Calculated properties

Sn4ZnCdO10 (Amm2, No. 38), +1% biaxial strain in the (010) plane / DFT-LDA / E_strain 2.003 meV per atom / average of the two in-plane principal stresses (tension taken as positive) 2.406 GPa
Sr2HfTiO6 (Pmm2), -1.5% biaxial strain in the (001) plane / DFT (PBEsol) / atomic volume 12.7 Å³/atom
PbFCl (P63/mmc), +1% uniaxial strain along [0001], other dimensions held / SCAN (remark: doubtful) / electron effective mass m* 0.43 mₑ
Ti3Zr3Hf2Si8 (Pmm2, No. 25), at 6 GPa / r2SCAN meta-GGA / electronic DOS in a window of about ±0.4 eV centered on the Fermi energy 0.449 states/eV per atom
O1-nickel dioxide (P-3m1, No. 164), +1.5% biaxial strain in the (0001) plane / DFT-LDA / lowest zone-center optical phonon frequency (negative if imaginary) 504.2 1/cm
ordered SnS0.6Se1.4 (Cm, No. 8), +1.2% shear strain between [010] and [100] / PET-OMAD-S+D3(BJ) (machine-learned potential) / E_strain 0.391 meV per atom / shearing stress (τ) 0.443 GPa
AuIn4Sb5 (Cm, No. 8) / DFT (PBE) / formation energy per atom -0.05 eV atom⁻¹
NiAs-type chromium antimonide, at 15 GPa / DFT (PBE) (remark: without LO-TO splitting) / highest phonon wavenumber at q = 0 (without LO–TO splitting) 323 1/cm
Ge2BiGa3S8 (C222, No. 21) / DFT (PBEsol) / electronic DOS in a window of about ±0.4 eV centered on the Fermi energy 0.217 states/eV per atom
ZnGeTe2 (P4/mmm, No. 123) / DFT (PBE) / electronic DOS in a window of about ±0.2 eV centered on the Fermi energy 0.252 states/eV per atom / mean carrier speed at the Fermi energy 5.705 10⁵ m/s
In2Te3 (diindium tritelluride) (Imm2, No. 44), +3% uniaxial strain along [001] / PBE+D3(BJ) / calculated band gap 0.00 eV [measured: unstrained In2Te3 (F-43m): band gap = 1.0 eV (298 K)]
LaYSc2O6 (P3m1) / DFT (PBE) / formation energy per atom -3.37 eV atom⁻¹